Calculated properties

With SOGGA11, we obtain for ScInN₂ in P4/nmm, no. 129 a mean atomic volume of 12 A^3/atom.
With PET-MAD-S 1.6 (machine-learned potential), we obtain for V₄GaSnC₂ in P6̄m2, no. 187 a mean atomic volume of 13 A^3/atom.
With DFT-PBEsol, we obtain for InHI in Immm, no. 71 a mean atomic volume of 29 A^3/atom.
With r2SCAN+D3(BJ)-ATM, we obtain for Ti2NbSn in P4/mmm a mean atomic volume of 18 A^3/atom.